Computed values

formula; space group; case; functional; result; lab value
BaSrNp₂N₆; No. 23; -; DFT (r2SCAN); ε(0) 46.3; -
Ti₂SeS; No. 187; -; DFT (r2SCAN); "mass density 5.39 g/cm^3; formation energy ΔEcp relative to the most competing phases 11 meV/atom; cohesive energy 5.17 eV/atom; total DOS at the Fermi energy 0.17 per eV per atom"; -
W₂MoTc; No. 225; -; PBEsol with the coupling to phonons; electronic heat capacity coefficient γel 13.16 mJ/(mol K²); -
silver(I) dicyanamide; No. 152; -; r2SCAN+rVV10; calculated Eg (direct) 3.48 eV; -
WMoSe₄; No. 187; -; DFT (r2SCAN); electron band mass 0.82 m₀; -
BaSrBiTaO₆; No. 4; -; r2SCAN, averaged at 300 K; average effective mass of holes 0.86 m₀; -
LiAlSiS₄; No. 16; -; r2SCANh; mean atomic volume 20.5 A^3/atom; -
scandium thiophosphate; No. 2; -; r2SCAN+D4; ε(0) 8.6; -
GaHfS₄Cl; No. 59; -; r2SCAN+rVV10; "conduction-band density of states effective mass 1.14 m₀; minimum directional electron effective mass 0.22 m₀; energy separation to the next conduction band at the CBM 0.22 eV; valence-band DOS effective mass 2.12 m₀; smallest principal effective mass of holes 0.30 m₀; separation ΔE between the top valence band and the next lower band at the hole band edge 0.27 eV"; -
Sc2Ge2O7; I-42d; -; DFT (r2SCAN); mean atomic volume 10.1 A^3/atom; -
Li₇Zn₆BeN₇; No. 146; -; the Wannier-Mott model (on r2SCAN's masses and permittivity); "Wannier-Mott exciton radius 23.7 Å; excitonic binding energy EB from the Mott–Wannier model 0.051 eV"; -
Hf4Al11Si; Pmmm; -; r2SCAN+rVV10; "mass density 6.51 g/cm^3; formation energy ΔEcp relative to the most competing phases 22 meV/atom; cohesive energy 4.96 eV/atom; total DOS at the Fermi energy 0.31 per eV per atom"; -
SnSiP; No. 164; -; optB86b-vdW; formation energy -0.04 eV/atom; -
Pb2HgO2F2; C2/m; -; DD-r2SCANH with spin-orbit coupling; calculated band-gap energy 4.41 eV; -
TmPt₄Al; No. 139; element: Al; DFT (r2SCAN); avg. screening shift (Al 2p3/2) 0.56 eV; -
WCoP₂; No. 194; -; DFT (r2SCAN); bulk resistivity at room temperature 26.2 μΩ cm; -
KCa3NbN4; I41/a; -; r2SCANh; "calculated Eg (direct) 2.89 eV; mass density 3.12 g/cm^3"; -
HfZrSeS₅; No. 6; -; r2SCAN+rVV10; "conduction-band density of states effective mass 1.16 m₀; minimum directional electron effective mass 0.09 m₀; energy separation to the next conduction band at the CBM 0.64 eV; valence-band DOS effective mass 2.65 m₀; smallest principal effective mass of holes 0.57 m₀; separation ΔE between the top valence band and the next lower band at the hole band edge 0.39 eV"; -
Na₂LiFeF₆; No. 225; -; r2SCAN+U; "highest magnetic moment on any atom 4.07 μB; magnetic polarization J 0.00 T; magnetic energy difference ΔE = E_other − EFM (lowest-energy other order) -2 meV per magnetic atom"; -
Ba₂PbTiO₆; No. 1; -; a learned potential, harmonic, on a structure that the potential relaxed and DFT didn't; "frequency of the softest zone-centre optic mode with a machine-learning interatomic potential (negative when imaginary) 42 cm^-1; ω_max(Γ) (MLIP, no LO-TO splitting) 767 cm^-1; lowest cell-doubling zone-boundary phonon frequency (MLIP, imaginary modes shown as negative) 28 cm^-1; most negative phonon frequency (MLIP, 0 if no imaginary modes) 0 cm^-1; maximum phonon frequency (machine-learning potential) 770 cm^-1; average vibrational frequency calculated with a machine-learned force field 287 cm^-1"; -
Ba₂PtBi₂; No. 71; -; DFT-PBEsol; net spin moment 0.00 μ_B/atom; -
AgHgGaSe₃; No. 20; -; hybrid DFT (HSE06); calculated band-gap energy 1.58 eV; -
NaBiTi2O6; P-1; -; a learned potential, harmonic, on a structure that the potential relaxed and DFT didn't; "frequency of the softest zone-centre optic mode with a machine-learning interatomic potential (negative when imaginary) -111 cm^-1; ω_max(Γ) (MLIP, no LO-TO splitting) 893 cm^-1; lowest cell-doubling zone-boundary phonon frequency (MLIP, imaginary modes shown as negative) -82 cm^-1; most negative phonon frequency (MLIP, 0 if no imaginary modes) -111 cm^-1; maximum phonon frequency (machine-learning potential) 894 cm^-1"; -
wurtzite-stannite Cu2ZnGeS4; Pmn21; -; hybrid DFT (HSE06); calculated band-gap energy 1.82 eV; band gap 2.25 eV (wurtz-stannite, direct)